DFT results

Within Boltzmann equation in r²SCAN, Ag2CdSnTe4 (#82) (temperature: 300) is found to have a BTE-calculated mean phonon thermal conductivity κph at 300 K using the r²SCAN functional of 1.37 W/(m K), a κ_lat along the lowest-conductivity axis (T = 300 K, BTE, r²SCAN) of 1.33 W/(m K), a ratio of κL in the most conductive direction to that in the least conductive at 300 K (Boltzmann transport, r²SCAN) of 1.08, a mean relative phonon linewidth at 300 K (BTE, r2SCAN) of 5.64 % and a coherence fraction κC/(κP + κC) at 300 K from r2SCAN BTE calculations of 6.29 %.
Bi4Te3Se3 (#160) was studied in phonons at Γ and the response to a field (r²SCAN+rVV10), where its static dielectric constant used in AMSET equals 61.5 and its effective energy of the polar optical phonons equals 18 meV.
SrAg5 (#191) was studied in r²SCAN, harmonic, where its lowest Γ-point optical phonon frequency (r2SCAN, negative if imaginary) equals 49 cm^-1, its ω_max(Γ) (r2SCAN, no LO-TO splitting) equals 183 cm^-1, its lowest r2SCAN phonon frequency at zone-boundary points q = G/2 (negative if imaginary) equals 23 cm^-1, its max. imag. phonon freq. (r2SCAN, listed as negative, 0 if none) equals 0 cm^-1, its highest lattice vibrational frequency from the r2SCAN meta-GGA equals 202 cm^-1 and its mean vibrational frequency from the r²SCAN functional equals 99 cm^-1.
Within HSE06, Ag2ZnGeTe4 (#82) is found to have a calculated smallest valence-to-conduction band separation at the same k-point of 0.86 eV.